## scission of surface-bound Ti(NH<sub>2</sub>)Br<sub>2</sub> into surface-bound TiBr<sub>2</sub> and NH<sub>2</sub> on the N/Ti termination of TiN(100)
optB88-vdW//rev-vdW-DF2 results
remark: the same calculation in rev-vdW-DF2 missed its lab check
activation energy (E<sub>a</sub>) relative to the adsorbed reactant state: 1.33 eV

## monoclinic HfO2 (P21/c), Sn on Hf's site next to interstitial N, charge 0, at a 3-fold site of O, C1 symmetry, local vibrational mode: the only one, mainly a stretch of O-N
HSE06 at r²SCAN's lattice results
remark: its lab check passed, but had no case like this
harmonic wavenumber ν̃: 1273 cm-1

## amorphous Ga-Zn oxide (Ga:Zn = 1:5), O atom (bonded to 4 Zn at 1.90 to 2.06 Å), defect-free, quenched sample 1
r²SCAN results
remark: such values missed their lab check; a learned potential made the glass; the sign means little, as η is near 1
nuclear quadrupole coupling constant C_Q of ¹⁷O: 0.49 MHz
EFG tensor asymmetry: 0.95

## gas-phase dissociation Sb(vinyl)3 → Sb(vinyl)2 + C2H3
ωB97M-V//ωB97X-D3(BJ) results
remark: not checked against measurements
BDE at 0 K: 2.70 eV

## gas-phase electron-impact dissociative ionization e + CaH<sub>2</sub> → CaH⁺ + H + 2e
B2GP-PLYP-D3(BJ)//ωB97X-D3(BJ) results
remark: not checked against measurements
thermodynamic threshold (T = 0 K): 8.06 eV

## a-InGaZnO (In:Ga:Zn = 3:1:1), 11 O atoms (those within 4 Å of the defect) at interstitial H (charge -1; as H on metal; nearest metals Zn at 1.7 Å, In at 1.9 Å, Zn at 2.5 Å, Ga at 3.0 Å and In at 3.1 Å)
r²SCAN results
remark: not checked against measurements; a learned potential made the glass; usually not the lowest form at this charge; without the cell's charged background, about 0.2 eV higher per unit of positive charge
mean O 1s binding energy shift in the initial-state approximation, relative to the same atoms without the defect: -0.22 eV

## gas-phase electron-impact dissociative ionization e + NiCl<sub>2</sub>(PH<sub>3</sub>) → NiCl(PH<sub>3</sub>)⁺ + Cl + 2e
r²SCAN-D4//ωB97X-D3(BJ) results
remark: not checked against measurements; an electronic state is unsure
thermodynamic threshold (T = 0 K): 11.28 eV

## non-crystalline Al<sub>2</sub>O<sub>3</sub> carrying 7.2 OH per nm² of surface, surface Al atom (bonded to 5 O, and to O of the adsorbate; 1.9 Å below the adsorbate-free surface's top heavy atom) beside intact adsorbed acetylacetone (enol), coverage 0.90 per nm²
HSE06 ΔSCF on r²SCAN+rVV10 geometries results
remark: one small patch, and a learned potential made the glass; the surface is metastable, as it has a lower form; its calibration, in a metal, may not carry over
aluminum 2p3/2 ionisation energy referred to the adsorbate-free surface's vacuum level after calibration against a single measured line: 79.93 eV